- Sr2RuCu3Ge4 [P-4m2, tetragonal]: r²SCAN C11 141 GPa, C12 48.4 GPa, C13 64.6 GPa, C33 132 GPa, C44 52.3 GPa, C66 35.1 GPa
- K3NdV2O8 [P21/m, monoclinic]: r²SCAN (remark: elastically unstable) C44 -2.6 GPa, C55 22.5 GPa, C66 17.9 GPa, C15 2.5 GPa, C25 1.0 GPa, C35 -1.9 GPa
- BaNiRh2 [R3m, rhombohedral]: r²SCAN C11 210 GPa, C12 94.7 GPa, C13 16.4 GPa, C33 128 GPa, C44 9.3 GPa, C14 6.8 GPa
- CaYCuSe2S [Cmcm]: r²SCAN C11 134 GPa, C12 35.9 GPa, C13 28.9 GPa, C22 97.6 GPa, C23 38.0 GPa, C33 105 GPa
- NbV2Al [Fm-3m, cubic]: r²SCAN C11 216 GPa, C12 108 GPa, C44 113 GPa
- La2SiO5 (lanthanum monosilicate) [C2/c, monoclinic]: r²SCAN C11 95.6 GPa, C12 28.7 GPa, C13 5.9 GPa, C22 169 GPa, C23 77.4 GPa, C33 125 GPa
- Pb5Zr4TiO15 [Cm]: r²SCAN C11 170 GPa, C12 71.1 GPa, C13 100 GPa, C22 232 GPa, C23 98.8 GPa, C33 202 GPa
- Th2Tl [I4/mcm, tetragonal]: r²SCAN C11 108 GPa, C12 57.9 GPa, C13 53.3 GPa, C33 93.3 GPa, C44 36.3 GPa, C66 23.0 GPa
- Ag5Si2S7 [Cc, monoclinic]: r²SCAN C44 10.4 GPa, C55 12.3 GPa, C66 6.3 GPa, C15 8.1 GPa, C25 4.2 GPa, C35 8.3 GPa
- LaTmS3 [P21/m]: r²SCAN C44 47.3 GPa, C55 30.7 GPa, C66 38.8 GPa, C15 -5.3 GPa, C25 -4.1 GPa, C35 1.9 GPa
- SrCoTeO5 [C2/c, monoclinic]: r2SCAN+U (remark: elastically unstable) C46 47.8 GPa
- CuCd2(PO4)2 [P-1, triclinic]: r²SCAN C44 29.8 GPa, C55 26.5 GPa, C66 42.2 GPa, C14 -22.5 GPa, C15 24.1 GPa, C16 -14.0 GPa